{"formula": "monoclinic ZnSr2O2Br2", "sg": "C2/m", "case": "(100)-plane biaxial strain: -0.5%", "xc": "hybrid DFT (HSE06)", "calculated lowest direct band-gap energy E_dir [eV]": 5.183}
{"formula": "tetragonal Cd2GeSiN4", "sg": "I-4", "xc": "GW (G0W0@r2SCAN)", "calculated lowest direct band-gap energy E_dir [eV]": 2.920}
{"formula": "trigonal CaSrNI", "sg": "P-3m1", "xc": "PBE0+SOC", "calculated lowest direct band-gap energy E_dir [eV]": 3.728}
{"formula": "monoclinic SrOBr", "sg": "C2/m", "case": "at p = 6 GPa", "xc": "HISS", "calculated lowest direct band-gap energy E_dir [eV]": 5.500}
{"formula": "rhombohedral Rh2ZrHfAs2", "sg": "R3m", "xc": "hybrid DFT (HSE06)", "calculated lowest direct band-gap energy E_dir [eV]": 1.519, "orientationally averaged effective hole mass (harmonic average) [m₀]": 0.289}
{"formula": "monoclinic GeSiS2Se2", "sg": "C2", "xc": "DD-PBE0", "calculated lowest direct band-gap energy E_dir [eV]": 3.108}
{"formula": "tetragonal ordered Sc0.2Ga0.8N", "sg": "I4/m", "xc": "DFT-PBEsol", "calculated lowest direct band-gap energy E_dir [eV]": 1.949}
{"formula": "trigonal ZnCdMg4O6", "sg": "P-3m1", "case": "uniaxial [0001] strain of -2.4%", "xc": "hybrid DFT (HSE06)", "calculated lowest direct band-gap energy E_dir [eV]": 4.054}